Simulation summary

Cd2ZnS3 (space group C2) | GGA-PBE | effective mass of electrons: 0.14 m₀
MgAl2SnO6 (space group R32) | GGA-PBEsol | effective mass of electrons: 0.31 m₀
CdP2 (space group I4122) | r2SCAN meta-GGA | effective mass of electrons: 0.31 m₀
Li₂H₆SeSO₁₀ (space group P1, triclinic) | vdW-DF-C09 | effective mass of electrons: 0.89 m₀
Pb₃Ta₂O₈ (space group C2, monoclinic) | GGA-PBE | effective mass of electrons: 0.81 m₀
FeGa₃ (space group P4₂/mnm, tetragonal), in the unit cell of OsGa₃ | GGA-PBEsol | effective mass of electrons: 1.54 m₀
MgSnO₂ (space group P4/nmm, tetragonal) | DFT-LDA | effective mass of electrons: 0.39 m₀
ordered Na₀.₅Li₀.₅NbO₃ (space group R3, rhombohedral), (0001) plane strained biaxially by +1% | GGA-PBE (remark: doubtful: the k-points may have missed a band edge, or a crossing of bands) | effective mass of electrons: 1.61 m₀
InAl₂PAs₂ (space group Imm2, orthorhombic) | mBJ | effective mass of electrons: 0.14 m₀
HTaO3 (space group R-3) | GGA-PBE | effective mass of electrons: 0.72 m₀
glaserite-type K₁.₅Na₀.₅SeO₄ (space group P-3m1, trigonal) | SCAN | effective mass of electrons: 0.56 m₀
ZnSnPbCl₆ (space group P312, trigonal) | r2SCAN meta-GGA | effective mass of electrons: 0.35 m₀
ordered In₀.₂₅Ga₀.₂₅Al₀.₅P (space group Cm, monoclinic) | DFT-LDA | effective mass of electrons: 0.33 m₀
CsGeI₂Br (space group Pmmm, orthorhombic), uniaxially strained by -1% along [100] | GGA-PBEsol | effective mass of electrons: 0.19 m₀
ordered Cd₀.₇₅Hg₀.₂₅Se₀.₅Te₀.₅ (space group Pmm2, orthorhombic) | PBE+D3 (remark: doubtful: the gap is so narrow that the bands may be inverted) | effective mass of electrons: 0.03 m₀
Li4BaN2 (space group I41/amd) | GGA-PBEsol | effective mass of electrons: 0.30 m₀
GaAs, in the unit cell of GaP | PBEsol+D3(BJ) | effective mass of electrons: 0.28 m₀; vs experiment: unstrained GaAs (zincblende, F-43m): electron mass = 0.07 m_e
rosiaite-type CaSb₂O₆, (10-10) plane strained biaxially by +1.6% | GGA-PBEsol | effective mass of electrons: 0.39 m₀
YLuScAlO6 (space group R3) | mBJ (remark: doubtful) | effective mass of electrons: 2.68 m₀
LaSbIn₂O₆ (space group P-3m1, trigonal) | GGA-PBEsol | effective mass of electrons: 0.66 m₀
ordered GaTe₀.₂₅Se₀.₂₅S₀.₅ (space group Pm, monoclinic) | GGA-PBEsol | effective mass of electrons: 0.31 m₀
GeSi₂N₄ (space group Pm, monoclinic) | GFN1-xTB (tight binding) (remark: doubtful) | effective mass of electrons: 1.32 m₀
SnZrSi₂O₈ (space group I-4m2, tetragonal) | GGA-PBE | effective mass of electrons: 0.41 m₀
K₂TeOF₄ (space group Cmcm, orthorhombic), at 4.5 GPa | GGA-PBEsol | effective mass of electrons: 2.08 m₀
ordered In₀.₅Sc₀.₅N (space group P3m1, trigonal), in the unit cell of YScN₂ | r²SCAN+rVV10 | effective mass of electrons: 0.56 m₀
alpha-NaS, (0001) plane strained biaxially by +2.4% | GGA-PBEsol | effective mass of electrons: 0.37 m₀
cristobalite-like BPO₄ | GGA-PBEsol | effective mass of electrons: 0.58 m₀
Ba3GeSe4 (space group P4/mmm) | r2SCAN meta-GGA | effective mass of electrons: 0.24 m₀
LuYAl2O6 (space group Fm-3m) | GGA-PBEsol | effective mass of electrons: 0.44 m₀
HfTi₂O₆ (space group P-3m1, trigonal) | GGA-PBEsol | effective mass of electrons: 1.16 m₀
β-Y₂Si₂O₇ (space group C2/m, monoclinic) | GGA-PBE | effective mass of electrons: 0.52 m₀
Ta₂O₅ (space group Cmmm, orthorhombic) | GLLB-SC (remark: doubtful) | effective mass of electrons: 0.55 m₀